Calculated properties

Task: estimate the r2SCAN+rVV10 result for the reaction O-SiH2(NHtBu)* + O → O-SiH(NHtBu)* + OH (hydrogen abstraction by a radical; following O-H* + SiH2(NHtBu)2 → O-SiH2(NHtBu)* + tBuNH2; the grafted Si is bonded to one O of the surface) on (101)-oriented alpha-cristobalite SiO2 with a silanol number of 4.9 OH/nm2 (all single silanols) (A_cell = 1.63 nm²).
Answer: highest occupied level of the slab relative to the vacuum level before the reaction -6.45 eV, slab LUMO energy relative to vacuum before the reaction step -1.18 eV, highest occupied level of the slab relative to the vacuum level after the reaction and removal of any gaseous product -4.89 eV and lowest unoccupied eigenvalue of the final-state slab (E_vac = 0, any gas-phase product removed) -2.57 eV

Task: estimate the r2SCAN+rVV10 result for the etch step (*Si)Si(OH)3 + H2O(g) + NH3(g) → *SiH + NH3(g) + Si(OH)4(g) (H2O breaking the last Si-Si back bond, with NH3 as the proton's relay; once the site has reacted with 2 H2O) on H/Si(110) at a coverage of one H on every top-layer Si atom (A_cell = 1.25 nm²) (remark: its k-points omit Γ, so the gap may be too wide).
Answer: highest occupied level of the slab relative to the vacuum level before reaction -5.21 eV and lowest unoccupied level of the slab relative to the vacuum level before reaction -3.14 eV